1. hcp columbium [P63/mmc, no. 194]: DFT (LDA) DOS within ~0.2 eV of EF 1.323 states/eV per atom
2. Ca1 F4 Mg1 [Cmmm, no. 65], uniaxial strain ε = +2.4% along [100]: HSE06@PBE calculated electronic band gap 8.83 eV
3. Pt1 Se2 Te2 V1 [P2/m, no. 10], lattice fixed to that of WPtSe2Te2: r2SCAN+rVV10 DOS within ~0.2 eV of EF 0.437 states/eV per atom, spin polarization P close to the Fermi level 32.59 %, largest local magnetic moment (spin contribution) 1.772 μB
4. ZnSnBr6 [R-3]: PET-OMat-S (machine-learned potential) average volume per atom 29.8 A^3/atom
5. SnSi5Ge6 [P3m1], -3% biaxial strain in the (0001) plane: GFN1-xTB (tight binding) average volume per atom 22.9 A^3/atom
6. WMoO6 [P4/n], +1% biaxial strain in the (001) plane: DFT (PBE) (remark: doubtful: the gap is so narrow that the bands may be inverted) reciprocal of the direction-averaged inverse hole effective mass 1.835 m_0
7. HfSn3O8 [P2], on the lattice of HfTi3O8: DFT (r2SCAN) calculated lowest direct band-gap energy E_dir 3.720 eV
8. Hf1 O8 Zr3 [Pmm2, no. 25]: PET-MAD-S 1.6+D3(BJ) (machine-learned potential) min. optical phonon freq. at Γ (imag. as negative) 77.62 cm^-1
9. S3 Te1 W2 [Imm2, no. 44], uniaxial strain ε = +1% along [100]: PET-OMat-S+D3(BJ) (machine-learned potential) average volume per atom 19.6 A^3/atom
10. CuPt-ordered GaAlAs2 [R3m], +1% biaxial strain in the (0001) plane: PET-MAD-S 1.6 (machine-learned potential) average volume per atom 23.2 A^3/atom
11. Sc3InN4 [C2/m], C2/m order with 46% unlike pairs: DFT (r2SCAN) enthalpy of formation -1.62 eV atom⁻¹
12. CoTe2 [P63/mmc]: DFT (LDA) D(EF) 0.720 states/eV per atom